Simulation summary

formula  space group  method  remark  top optical phonon [cm-1]
AuRhS2O8  C2/m  r²SCAN  has imaginary modes; without LO-TO splitting  1227
La2MnTiO6  P21/c  r²SCAN+U  without LO-TO splitting  672
black dioptase (CuSiO3)  R-3  PBEsol+U  without LO-TO splitting  1027
Zr2N2S  P6_3/mmc  r²SCAN  without LO-TO splitting  646
BiCaO3  R3  r²SCAN  without LO-TO splitting  547
AgGeF5  C2/c  r²SCAN  has imaginary modes; without LO-TO splitting  672
Fe3(PO4)2(OH)2  P21/c  r²SCAN+U  without LO-TO splitting  3470
C4H12O14P2Zn  P-1  r²SCAN+rVV10  without LO-TO splitting  3585